crystal, method, result
"Pb hopping along O-Sn(for Si⁴⁺)-O at a Si(001)/SiO2 interface, model A (around 8: Si-O-Si 134° and 125°) at +4.2% strain", HSE, formation energy relative to the atom in crystalline Si -0.256 eV; energy change in the hop 0.0703 eV
the insertion of GeH2 into H3C-SiH3, HSE06 (Psi4), insertion barrier 68.71 kJ/mol; reaction energy -146.76 kJ/mol; singlet-triplet gap of the attacker 104.18 kJ/mol
"P-for-Si substitution at plane 3, site 4 (4-fold coordinated by Si) in a-Co0.50Si0.50-on-Si contact sample 2", a tunnelling model on HSE06+SOC, log10 of the contact resistivity in Ω cm² -9.30
3-fold supercell of the (10-11) ruthenium grain boundary with oxygen occupying interstice 1, "LDA (CP2K, unrelaxed, minimal basis)", specific resistance 0.3386 fΩ m²
"Al hop via Si2+–O–Si4+ (Si(001)/SiO2 interface, model B, crossing 21, θ(Si–O–Si) = 150°)", PET-MAD (a learned potential), energy change in the hop 0.782 eV; migration barrier 1.15 eV
"substitutional boron impurity at the a-Ti0.33(Si,Ge)0.67-on-Si0.5Ge0.5 contact (sample 4, atomic plane 5, Si site 1, first shell of 1 Ge and 3 Si)", "PET-MAD (a learned potential, unrelaxed)", segregation energy from the bulk -0.063 eV
"Si(110)/SiO2 interface model C at a strain of -6.0% with one Ge atom hopping along Si(3+)-CH2-Ge (CH2 replacing O, Ge replacing Si(4+), across #3, 130° Si-O-Si angle)", PET-MAD (a learned potential), formation energy relative to the atom in crystalline Si 3.96 eV; energy change in the hop -0.727 eV
"substitutional In on Ge site 5 of plane 3, with 2 Ge and 2 Si nearest neighbors, in wide sample 7 of an amorphous Ti0.50(Si,Ge)0.50 contact to Si0.5Ge0.5", "r2SCAN (VASP, relaxed)", segregation energy from the bulk -0.321 eV; shift of the electron barrier 0.0856 eV; volume added by the dopant 0.245 Å³
"arsenic dopant replacing silicon at site 2 of plane 1, next to 1 Ti, 3 Ge and 1 Si atoms, at the interface between Si0.5Ge0.5 and amorphous Ti0.50(Si,Ge)0.50 (sample 17)", "PET-MAD (a learned potential, unrelaxed)", segregation energy from the bulk -0.198 eV
O/Co(0001) (ε = -2%), the mean of r2SCAN and BEEF-vdW, O adsorption energy at 1/4 ML -2.49 eV; O adsorption energy from 1/4 to 1/2 ML -1.52 eV; O adsorption energy from 1/2 to 1 ML -0.592 eV; change in work function at 1/4 ML 0.78 eV; upright O vibration at 1/4 ML 512 cm⁻¹; energy of swapping the top two layers under oxygen 0.00 eV/atom
oxygen on Ni_ML/Cu(111), "r2SCAN (VASP, four layers)", O adsorption energy at 1/4 ML -2.82 eV; O adsorption energy from 1/4 to 1/2 ML -1.90 eV; O adsorption energy from 1/2 to 1 ML -0.351 eV; change in work function at 1/4 ML 0.79 eV; upright O vibration at 1/4 ML 493 cm⁻¹
Σ3(111) grain boundary in Mo with O in hole 1 and S in hole 3 and its roomy atom taken out and S for its tight atom, "r2SCAN (our DFT code, on a learned potential's structure, grain ang: 15, mesh ang: 32, relaxed ang: 10)", segregation energy per defect -1.96 eV; boundary energy -2.33 J/m²